1. Sr5Ta2O10 (Cmc2_1): r2SCANh ε_inf 3.47, wavenumber of the lowest optical phonon at the Γ point -104 1/cm, maximum zone-center phonon frequency with LO-TO splitting 827 1/cm
2. Cu2InBSe4 (I-4): DFT (r2SCAN) ε_inf 9.33, wavenumber of the lowest optical phonon at the Γ point 60 1/cm, maximum zone-center phonon frequency with LO-TO splitting 531 1/cm, 1/ε_∞ − 1/ε_0 0.0224
3. Ba2HfTiO6 (Fm-3m): hybrid DFT (HSE06) ε_inf 4.66, wavenumber of the lowest optical phonon at the Γ point 121 1/cm, maximum zone-center phonon frequency with LO-TO splitting 801 1/cm
4. beta-magnesium molybdate: DFT (r2SCAN) ε_inf 3.17, wavenumber of the lowest optical phonon at the Γ point 41 1/cm, maximum zone-center phonon frequency with LO-TO splitting 1025 1/cm
5. CaIn2P2 (P6_3/mmc): hybrid DFT (HSE06) ε_inf 9.71, wavenumber of the lowest optical phonon at the Γ point 40 1/cm, maximum zone-center phonon frequency with LO-TO splitting 332 1/cm
6. Mg2(BO3)F (Pnma): DFT (PBEsol) ε_inf 2.69, wavenumber of the lowest optical phonon at the Γ point 96 1/cm, maximum zone-center phonon frequency with LO-TO splitting 1437 1/cm
7. CuAlSnSe4 (I-4): r2SCANh ε_inf 7.29, wavenumber of the lowest optical phonon at the Γ point 69 1/cm, maximum zone-center phonon frequency with LO-TO splitting 379 1/cm
8. NaInTe2 (I4/mcm): hybrid DFT (HSE06) ε_inf 7.66, wavenumber of the lowest optical phonon at the Γ point 31 1/cm, maximum zone-center phonon frequency with LO-TO splitting 193 1/cm